Computed values

monoclinic ZrHf₂C₂ (C2/m, No. 12)
functional: r2SCAN meta-GGA
volume: 15 Å³/atom

trigonal Cd₇Dy₂ (P-3m1, No. 164)
functional: r2SCAN meta-GGA
volume: 23 Å³/atom

rhombohedral Sn₂PdRb₆ (R-3m, No. 166)
functional: r2SCAN meta-GGA
volume: 45 Å³/atom

orthorhombic Sc₄As₃S (Cmmm, No. 65)
functional: r2SCAN+rVV10
volume: 20 Å³/atom